DFT results

Crystal; Method; Remark; Result
Sb2Te2Se/MoTeS van der Waals heterostructure; HSE06 with r²SCAN's spin-orbit shift; -; "calculated Eg(MoTeS) 1.49 eV; calculated Eg(Sb2Te2Se) 0.762 eV"
film of cubic Ca3SnO(100) on cubic SrTe(100); r²SCAN+rVV10; -; "work of separation per unit area 0.723 J/m2; d_min (film–substrate) 2.44 Å; interfacial dipole -0.200 eV"
film of cubic TiN(100) on zinc-blende ZnTe(100); r²SCAN+rVV10; -; "d_min (film–substrate) 2.02 Å; interfacial dipole -1.31 eV"
hexagonal Zn(0001)/cubic Na2S(111); r²SCAN+rVV10 with HSE06 band edges; this method failed a lab check: a barrier's change between two metals on one substrate; "Schottky barrier height for electrons 0.716 eV; Schottky barrier height for holes 2.87 eV"
β-Mo2N(001)/L-Mg2NF(001); r²SCAN+rVV10 with HSE06 band edges; this method failed a lab check: a barrier's change between two metals on one substrate; "Schottky barrier height for electrons 0.714 eV; Schottky barrier height for holes 2.96 eV"
film of monoclinic Ta2Se3(10-1) on wurtz-stannite AgCd2GaS4(100); r²SCAN+rVV10; -; "d_min (film–substrate) 2.87 Å; interfacial dipole -0.284 eV"
Cmce Bi2TeO6(010) on Pbca ZnAs(100); r²SCAN+rVV10; -; "work of separation per unit area 1.01 J/m2; d_min (film–substrate) 1.99 Å; interfacial dipole -0.849 eV"
orthorhombic Bi2SiO5(110)/cubic Si(110) heterojunction, lattice match 2; r²SCAN+rVV10 with HSE06 band edges; -; "VBM of Bi2SiO5 relative to Si -2.02 eV; CBM of Bi2SiO5 relative to Si 0.601 eV"
P63/mmc Ti(0001) on F-43m InP(110); r²SCAN+rVV10; this method failed a lab check: work of separation; work of separation per unit area 2.79 J/m2
film of orthorhombic P(010) on tetragonal CaO2(001), lattice match 2; r²SCAN+rVV10; -; "work of separation per unit area 0.864 J/m2; d_min (film–substrate) 1.50 Å; interfacial dipole -0.361 eV"
C2/m PaOBr3(10-1) on Pnma Sb2S3(101); r²SCAN+rVV10; -; "work of separation per unit area 0.161 J/m2; d_min (film–substrate) 3.29 Å; interfacial dipole -0.451 eV"
hexagonal Mg(0001)/β-Lu2Si2O7(110); r²SCAN+rVV10 with HSE06 band edges; this method failed a lab check: a barrier's change between two metals on one substrate; "Schottky barrier height for electrons 1.32 eV; Schottky barrier height for holes 5.40 eV"
Fm-3m ScB12(110) on F-43m LuNiSb(110); r²SCAN+rVV10 with HSE06 band edges; this method failed a lab check: a barrier's change between two metals on one substrate; "Schottky barrier height for electrons 0.395 eV; Schottky barrier height for holes -0.0511 eV"
film of cubic CaSe(100) on rhombohedral KHoS2(10-14); r²SCAN+rVV10; -; "work of separation per unit area 1.05 J/m2; d_min (film–substrate) 2.82 Å; interfacial dipole 0.276 eV"
P63/mmc Mg(0001) on Fm-3m GeTe(111); r²SCAN+rVV10 with HSE06 band edges; this method failed a lab check: a barrier's change between two metals on one substrate; "Schottky barrier height for electrons 0.305 eV; Schottky barrier height for holes -0.0238 eV"
film of trigonal Si3N4(10-10) on perovskite YScO3(001); r²SCAN+rVV10; -; "work of separation per unit area 4.31 J/m2; d_min (film–substrate) 1.68 Å; interfacial dipole 4.48 eV"
Fm-3m Au(100) on Pm-3m KHgF3(100); r²SCAN+rVV10 with HSE06 band edges; this method failed a lab check: a barrier's change between two metals on one substrate; "Schottky barrier height for electrons 0.934 eV; Schottky barrier height for holes 1.23 eV"
cubic ZnGa2O4(110)/monoclinic BaBiO3(10-1) heterojunction; r²SCAN+rVV10 with HSE06 band edges; -; "VBM of ZnGa2O4 relative to BaBiO3 -2.19 eV; CBM of ZnGa2O4 relative to BaBiO3 1.64 eV"
HfSe2 monolayer on an IrTe2 electrode; r²SCAN+rVV10; -; "unrelaxed interfacial cleavage energy 0.281 J/m2; sheet-to-surface distance 3.40 Å; work function Φ of the contact 5.12 eV; vacuum level (VL) shift due to the added sheet -0.0494 eV"
tetragonal Y2BiO2(101)/orthorhombic Ca2Ge(001), lattice match 2; r²SCAN+rVV10 with HSE06 band edges; this method failed a lab check: a barrier's change between two metals on one substrate; "Schottky barrier height for electrons 0.824 eV; Schottky barrier height for holes -0.129 eV"
P42/nmc HfO2(101) on Imma Zn2SnO4(101) [spinel (111)], fit 2; r²SCAN+rVV10 with HSE06 band edges; -; "VBM of HfO2 relative to Zn2SnO4 -1.60 eV; CBM of HfO2 relative to Zn2SnO4 1.89 eV"
Pm-3m Cu3Au(110) on Pm-3m TiTc(110); r²SCAN+rVV10; -; "work of separation per unit area 3.63 J/m2; d_min (film–substrate) 2.49 Å; work function of Cu3Au minus that of TiTc 0.0776 eV"
film of cubic Li2S(110) on spinel ZnAl2S4(110), lattice match 2; r²SCAN+rVV10; -; "work of separation per unit area 0.631 J/m2; d_min (film–substrate) 2.21 Å; interfacial dipole -0.203 eV"
Fm-3m Ag(111) on R-3m NiCl2(0001); r²SCAN+rVV10; -; "d_min (film–substrate) 3.05 Å; interfacial dipole -0.691 eV"